First-principles data

Ni occupying Ti sites at the (131) twin plane in C54 TiSi2, 1.37 solute atoms per square nanometre, a-axis shortest, c-axis longest by GGA-PBEsol (remark: not checked against measurements) → segregation energy from the same sort of site in bulk TiSi2 (negative if bound) (most stable site) -0.75 eV